Q: What does r2SCAN+rVV10 give for Zr3O2N2I2 (P-3m1)?
A: The formation energy is -2.32 eV/atom.

Task: estimate the r2SCAN+U result for K2Fe5Ge6O19(OH)3 (P3).
Answer: formation energy -1.75 eV/atom

Task: estimate the r2SCAN+rVV10 result for the erbium titanium sulfide Er2TiS5 (P21/m).
Answer: formation energy -1.98 eV/atom

Q: What does DFT (r2SCAN) give for BaB5O7N (P21)?
A: The formation energy is -2.56 eV/atom.

Q: What does DFT (r2SCAN) give for the yttrium gallium oxide YGa3O6 (Pbca)?
A: The formation energy is -2.50 eV/atom.

Task: estimate the DFT (r2SCAN) result for LaCu2Au4 intermetallic (P212121).
Answer: formation energy -0.44 eV/atom

Q: What does DFT (r2SCAN) give for Cu3SrSbO5 (C2/m)?
A: The formation energy is -1.38 eV/atom.

Q: What does DFT (r2SCAN) give for the copper rhodium titanium oxide Cu2RhTiO6 (Pnnm)?
A: The formation energy is -1.54 eV/atom.

Q: What does DFT (r2SCAN) give for Mn3IrSi (P213)?
A: The formation energy is -0.48 eV/atom.

Task: estimate the DFT (r2SCAN) result for Zn3Fe2GeS8 (P-421c).
Answer: formation energy -0.66 eV/atom

Q: What does DFT (r2SCAN) give for the hafnium silicide HfSi3 (Cmcm)?
A: The formation energy is -0.31 eV/atom.

Task: estimate the DFT (r2SCAN) result for the calcium ruthenium oxide CaRu2O6 (P-31m).
Answer: formation energy -1.66 eV/atom

Task: estimate the r2SCAN+rVV10 result for the yttrium aluminum telluride YAl3Te6 (P2/m) (spin polarization neglected).
Answer: formation energy -0.72 eV/atom

Q: What does r2SCAN+rVV10 give for GeIr2O7 (P42/mnm)?
A: The formation energy is -1.11 eV/atom.

Task: estimate the r2SCAN+D4 result for LiCdBi intermetallic (Pnma).
Answer: formation energy -0.30 eV/atom

Task: estimate the DFT (r2SCAN) result for gamma′-V2O5.
Answer: formation energy -2.47 eV/atom
In experiments on V2O5 (Pmmn), the formation enthalpy is -1552 kJ/mol (298 K).

Q: What does DFT (r2SCAN) give for La3Ru7 intermetallic (P321)?
A: The formation energy is -0.09 eV/atom.

Task: estimate the DFT (r2SCAN) result for the magnesium manganese nitride Mg3Mn2N4 (C2/m).
Answer: formation energy -0.72 eV/atom

Q: What does r2SCAN+rVV10 give for Cu2Ge2Te3 (R3)?
A: The formation energy is -0.06 eV/atom.

Q: What does DFT (r2SCAN) give for Li4O (P-3m1)?
A: The formation energy is -1.18 eV/atom.

Task: estimate the r2SCAN+U result for the nickel chromium zirconium oxide NiCr2ZrO6 (Pc).
Answer: formation energy -2.54 eV/atom

Q: What does r2SCAN+rVV10 give for the bismuth iridium vanadium telluride Bi2IrVTe6 (P3)?
A: The formation energy is -0.29 eV/atom.

Q: What does DFT (r2SCAN) give for Ba3Nb2O8 (C2/m)?
A: The formation energy is -3.17 eV/atom.

Q: What does r2SCAN+rVV10 give for ordered Sn0.5Ge0.5N (I-42d)?
A: The formation energy is 0.26 eV/atom.

Q: What does DFT (r2SCAN) give for Ni3Pd6Sb (C2/m)?
A: The formation energy is -0.12 eV/atom.

Q: What does DFT (r2SCAN) give for Mg3GeO5 (R-3m)?
A: The formation energy is -2.66 eV/atom.

Task: estimate the DFT (r2SCAN) result for the aluminum nitride Al2N (P3m1).
Answer: formation energy -0.96 eV/atom

Q: What does r2SCAN+rVV10 give for the scandium vanadium tungsten oxide ScVWO7 (P213)?
A: The formation energy is -2.77 eV/atom.

Q: What does r2SCAN+rVV10 give for the neodymium titanium telluride NdTiTe3 (Pnma)?
A: The formation energy is -1.27 eV/atom.

Task: estimate the r2SCAN+rVV10 result for Ga5Cu3P2Se6 (I-43m).
Answer: formation energy -0.54 eV/atom

Task: estimate the r2SCAN+rVV10 result for Cu2CSe3 (P-1).
Answer: formation energy 0.14 eV/atom

Task: estimate the DFT (r2SCAN) result for the gold indium gallium oxide AuIn2GaO5 (P-3m1).
Answer: formation energy -1.61 eV/atom